We ran r2SCAN with HSE06 band edges on an oxygen vacancy in ZnGa₃ON₃ in #1 (on the 1a site, fractional coordinates 0.48, 0.48, 0.7) (remark: further charges may be stable) and found that its emission width at 300 K (electron capture at charge +2) is 0.55 eV.
We ran r2SCAN with HSE06 band edges on promethium replacing potassium in K₂Ge(IO₃)₆ in #148 (remark: further charges may be stable) and found that its emission width at 300 K (hole capture at charge 0) is 0.67 eV.
We ran r2SCAN with HSE06 band edges on Li on Mg's site in Mg2Zn3SeS4 in I-4m2 (remark: further charges may be stable) and found that its emission width at 300 K (electron capture at charge 0) is 0.43 eV.
When carbon replacing oxygen in clinocervantite (SbO₂) (8f (0.19, 0.45, 0.68)) is calculated with r2SCAN with HSE06 band edges, the emission width at 300 K (electron capture at charge 0) is 0.55 eV.
We ran DFT-HSE06 on Ta on Ga's site in wolframite-type GaTaO4 in P2/c and found that its emission width at 300 K (hole capture at charge +1) is 0.65 eV.
When C on P's site in BaCaMgAsP in Cmc21 is calculated with r2SCAN+rVV10 with HSE06 band edges, the emission width at 300 K (electron capture at charge 0) is 0.32 eV.
We ran r2SCAN with HSE06 band edges on an oxygen interstitial in Lu₂Ge₂O₇ in #2 (remark: further charges may be stable) and found that its emission width at 300 K (electron capture at charge -1) is 0.79 eV.
When Ge vacancy in GeAs2O4 in P21/c is calculated with r2SCAN with HSE06 band edges (remark: further charges may be stable), the emission width at 300 K (electron capture at charge -1) is 0.69 eV.
When Ge on As's site in FeSi4As4 in P1 (site 1a at 0.33 0.23 0.77) is calculated with r2SCAN with HSE06 band edges (remark: further charges may be stable), the emission width at 300 K (electron capture at charge 0) is 0.19 eV.
When antisite selenium on the zinc sublattice in ordered Mg₀.₈Zn₀.₂Se in #160 is calculated with r2SCAN+rVV10 with HSE06 band edges, the emission width at 300 K (hole capture at charge -1) is 0.56 eV.
We ran r2SCAN+rVV10 with HSE06 band edges on chromium replacing aluminum in CdAlSbTe in #160 and found that its emission width at 300 K (electron capture at charge 0) is 0.21 eV.
When sulfur replacing oxygen in Li₂O in #62 is calculated with r2SCAN with HSE06 band edges (remark: further charges may be stable), the emission width at 300 K (electron capture at charge +1) is 0.75 eV.